Simulation summary

* orthorhombic IrTa (Pmma): DFT (r2SCAN) (remark: not checked against measurements; the phonons aren't converged; the lattice has imaginary phonons at 295 K in one or more functionals) product ρλ of resistivity and mean free path (constant mean free path, along a) 11.6 ×10⁻¹⁶ Ω m², product ρλ of resistivity and mean free path (constant mean free path, along b) 6.58 ×10⁻¹⁶ Ω m², product ρλ of resistivity and mean free path (constant mean free path, along c) 10.0 ×10⁻¹⁶ Ω m², product ρλ of resistivity and mean free path (constant mean free path, averaged over directions) 8.89 ×10⁻¹⁶ Ω m²